Simulation summary

Within PET-OMat-S (machine-learned potential), CoNi2Sn in P4/mmm, no. 123 is found to have a single-crystal elastic constant C44 of 93.58 GPa, a νH of 0.296, an isotropic aggregate VP of 5.219 km/s, a speed of sound (shear waves, polycrystal) of 2.809 km/s and a Debye temperature (elastic) of 398.3 K.